1. W (Im3̄m), random substitution of tungsten by chlorine, 3.0 per 100 lattice sites: PBEsol minimum interatomic distance r_min for Cl-Cl pairs 2.49 Å, closest Cl···W contact 2.29 Å, minimum interatomic distance r_min for W-W pairs 2.63 Å